Computed values

According to scalar-relativistic r²SCAN, an isolated pair of neutral Br and Ta atoms (lowest electronic state found, relative to the separate atoms) (remark: not checked against measurements) has an interaction energy (0.8 Å apart) of 519.9 eV, an interaction energy (0.9 Å apart) of 321.3 eV and an interaction energy (1 Å apart) of 203.0 eV. At the scalar-relativistic ωB97M-V level, the isolated neutral Ti–Mo diatomic system (lowest state found, referenced to the free atoms) (remark: not checked against measurements) shows an interaction energy (0.25 Å apart) of 9598.2 eV, an interaction energy (0.3 Å apart) of 6388.7 eV, an interaction energy (0.35 Å apart) of 4302.1 eV, an interaction energy (0.4 Å apart) of 2980.7 eV, an interaction energy (0.45 Å apart) of 2140.6 eV and an interaction energy (0.5 Å apart) of 1573.6 eV.